* ThGe(100) (Fm-3m)/CdS(10-10) (P6$_{3}$mc) interface: r2SCAN+rVV10 (remark: this method failed a lab check: work of separation) work of separation 1.08 J/m²